vanadium diselenide [R3m, no. 160]; r²SCAN+D3(BJ); total magnetic moment per atom: 0.33 Bohr magnetons per atom
Zr2O (zirconium oxide) [P42/mnm, no. 136]; rMS-RPBEl; computed E_g: 0.00 eV